First-principles data

Within r²SCAN, the point defect $\mathrm{Vac_{Si}}$ (q = 0) in chalcopyrite magnesium silicon phosphide (#122) (Si-rich chemical potentials) (remark: ends as P on Si's site beside a vacancy of P) is found to have a change in net magnetic moment of 0.0 Bohr magnetons.
A neutral Ba vacancy in BaHfS3 (Pnma) (Ba-rich) was studied in r²SCAN, where its change in net magnetic moment equals 0.0 Bohr magnetons.
The point defect $\mathrm{Vac_{O}}$ (q = 0) in titanium(III) oxychloride (#59) (O-rich chemical potentials) was studied in r2SCAN+U+rVV10, where its change in net magnetic moment equals 0.0 Bohr magnetons.
The point defect $\mathrm{Vac_{Si}}$ (q = 0) in Mg2 N4 Si1 Sn1 (#121) (Si-rich chemical potentials) was studied in r²SCAN, where its change in net magnetic moment equals 0.0 Bohr magnetons.
Within r2SCAN+U, the point defect $\mathrm{Vac_{O}}$ (q = 0) in GdFeO3-type lanthanum titanium trioxide (Wyckoff position 4c at (0.49, 0.25, 0.58), O-rich limit) is found to have a change in net magnetic moment of 0.0 Bohr magnetons.
Within r2SCAN+U, the point defect $\mathrm{Vac_{O}}$ (q = 0) in double perovskite barium nickel tungstate (O-rich chemical potentials) is found to have a change in net magnetic moment of 0.0 Bohr magnetons.
Within r²SCAN, the point defect $\mathrm{Vac_{Mo}}$ (q = 0) in Mg3 Mo1 N4 (#31) (Mo-rich chemical potentials) is found to have a change in net magnetic moment of 0.0 Bohr magnetons.
Within r²SCAN, the point defect $\mathrm{Vac_{W}}$ (q = 0) in tungsten trioxide (#14) (W-rich chemical potentials) is found to have a change in net magnetic moment of 0.0 Bohr magnetons.